Q: What does PET-OMat-S (machine-learned potential) give for SrCd6Zn4 intermetallic (space group P-6m2)?
A: The formation energy is -0.12 eV/atom.

Task: estimate the LDA result for ordered WS1.5Te0.5 (space group P2/m) (remark: doubtful: it includes the strain energy of another functional's geometry).
Answer: formation energy -0.79 eV/atom

Q: What does HSE06 give for tantalum ruthenium oxide (TaRuO4) (space group I4_1md) (remark: doubtful: it includes the strain energy of another functional's geometry)?
A: The formation energy is -2.13 eV/atom.

Task: estimate the r²SCAN result for Pd5AgSn3 intermetallic (space group P6_3/mcm).
Answer: formation energy -0.45 eV/atom

Q: What does r²SCAN give for Mg2ZnCdSSe3 (space group Cm)?
A: The formation energy is -1.16 eV/atom.

Q: What does r²SCAN+D3(BJ) give for strontium copper oxide (SrCuO4) (space group P-1)?
A: The formation energy is -1.31 eV/atom.

Q: What does MACE-MPA-0 (machine-learned potential) give for Zr3Pd2NiAl3 intermetallic (space group P-62m) (remark: doubtful: it relaxed to a cell whose proportions differ from the given one's by over 8%)?
A: The formation energy is -0.73 eV/atom.

Q: What does LDA give for Ag2MnCr2S6 (space group C2/m) (remark: doubtful: it includes the strain energy of another functional's geometry)?
A: The formation energy is -0.51 eV/atom.

Q: What does r²SCAN give for yttrium cobalt germanide (YCo2Ge2) (space group I4/mmm)?
A: The formation energy is -0.56 eV/atom.

Q: What does HSE06 give for Ti2Sn intermetallic (space group Cmcm) (remark: doubtful: it includes the strain energy of another functional's geometry)?
A: The formation energy is -0.33 eV/atom.

Task: estimate the vdW-DF-cx result for In3Ag5 intermetallic (space group Amm2) (remark: doubtful: it includes the strain energy of another functional's geometry).
Answer: formation energy -0.03 eV/atom

In the lab, CaZrO3 (Pnma) shows a formation enthalpy of -1765.2 kJ/mol (298 K).
Task: estimate the r²SCAN+D3(BJ) result for CaZrO3 (calcium zirconium trioxide) (space group Cmcm).
Answer: formation energy -3.59 eV/atom

Q: What does HSE06 give for cesium thallium gallium oxide (Cs3Tl2GaO6) (space group C2/m)?
A: The formation energy is -1.04 eV/atom.

Task: estimate the r²SCAN+rVV10 result for TaW intermetallic (space group P-1).
Answer: formation energy -0.07 eV/atom

Q: What does r²SCAN give for TaVPt2 intermetallic (space group C2/m)?
A: The formation energy is -0.64 eV/atom.

Q: What does r²SCAN give for barium vanadium fluoride (BaVF6) (space group R-3m)?
A: The formation energy is -3.63 eV/atom.

Q: What does HSE06 give for FePt2Pd2Ni3 intermetallic (space group P2/m)?
A: The formation energy is -0.33 eV/atom.

Q: What does PBEsol give for ordered Ti3Mo0.5W1.5Rh (space group I4mm)?
A: The formation energy is -0.31 eV/atom.

Task: estimate the HSE06 result for Sc4IrCu2Zn intermetallic (space group R-3m) (remark: doubtful: it includes the strain energy of another functional's geometry).
Answer: formation energy -0.58 eV/atom

Q: What does rMS-RPBEl give for CdZn2STe2 (space group C222) (remark: doubtful: it includes the strain energy of another functional's geometry)?
A: The formation energy is -0.30 eV/atom.

Q: What does PET-MAD-S 1.6 (machine-learned potential) give for Sr4Ca3Au2 intermetallic (space group C2/m)?
A: The formation energy is -0.39 eV/atom.

Task: estimate the MACE-MPA-0 (machine-learned potential) result for CoPt2Cu2 intermetallic (space group R3m).
Answer: formation energy -0.06 eV/atom

Task: estimate the r²SCAN+D3(BJ) result for strontium silver zinc silicide (SrAgZnSi2) (space group I-4m2).
Answer: formation energy -0.36 eV/atom

Q: What does r²SCAN+D4 give for Sb4Se4TeS (space group C2/m) (remark: doubtful: it includes the strain energy of another functional's geometry)?
A: The formation energy is -0.22 eV/atom.